According to DFT-r2SCAN, Y3NiPt2 (P21/m, #11) has an electrons per atom (filled shells, Y 4d) of 2.0, a band centre from the Fermi level (filled shells, Y 4d) of -2.48 eV, an electrons per atom (filled shells, Ni 3d) of 8.9, a band centre from the Fermi level (filled shells, Ni 3d) of -1.50 eV, an electrons per atom (filled shells, Pt 5d) of 9.0 and a band centre from the Fermi level (filled shells, Pt 5d) of -3.62 eV.

According to r2SCAN+rVV10, La3P2Se (P-3m1, #164) has a plasma frequency of 3.33 eV, a rms Fermi velocity of 6.68 ×10⁵ m/s, a resistivity times mean free path of 30.2 ×10⁻¹⁶ Ω m², a lowest plasma frequency of 2.47 eV, a highest plasma frequency of 3.69 eV and a resistivity times mean free path along best axis of 25.0 ×10⁻¹⁶ Ω m².